First-principles data

Within r2SCAN, an O atom (bonded to 1 Ga and 3 Zn; 3.42 Å from the defect) at interstitial H (charge -1; as a hydroxyl; nearest metals Zn at 2.6 Å, Zn at 2.6 Å, Zn at 2.6 Å, Ga at 2.6 Å and Zn at 2.8 Å) in amorphous indium gallium zinc oxide with an atomic ratio of In:Ga:Zn = 1:3:6 (remark: such values missed their lab check; a learned potential made the glass; it may ionize in a larger cell; metals trap two of the electrons, and in HSE06 such forms are almost never as stable as charge +1; includes a lasting rearrangement of the glass) is found to have a C_Q(¹⁷O) of -2.90 MHz and an EFG tensor asymmetry of 0.72.

An O atom (bonded to 4 Zn; 3.01 Å from the defect) at interstitial H (charge -1; as H on metal; nearest metals Zn at 1.6 Å, Zn at 1.7 Å, Zn at 2.5 Å, Zn at 3.0 Å and Ga at 3.0 Å) in amorphous Ga-Zn oxide (Ga:Zn = 1:5) was studied in r2SCAN (remark: such values missed their lab check; a learned potential made the glass; usually not the lowest form at this charge; includes a lasting rearrangement of the glass), where its C_Q(¹⁷O) equals 2.36 MHz and its EFG tensor asymmetry equals 0.73.

An O atom (bonded to 3 Ga; 3.23 Å from the defect) at an O vacancy (charge 0; the missing O was bonded to 2 Ga and 1 Zn; nearest metals Ga at 1.5 Å, Ga at 1.6 Å, Zn at 3.3 Å, Ga at 3.3 Å and Ga at 3.5 Å) in a-GaZnO (Ga:Zn = 2:1) was studied in r2SCAN (remark: such values missed their lab check; a learned potential made the glass; the sign means little, as η is near 1), where its C_Q(¹⁷O) equals 4.77 MHz and its EFG tensor asymmetry equals 0.95.

Within LAK on r2SCAN geometries, an O atom (bonded to 2 In and 2 Zn at 2.00 to 2.20 Å) in a-InZnO (In:Zn = 1:1) (non-defective cell, melt-quench realization 6) (remark: such values missed their lab check; a learned potential made the glass) is found to have a C_Q(¹⁷O) of 3.23 MHz.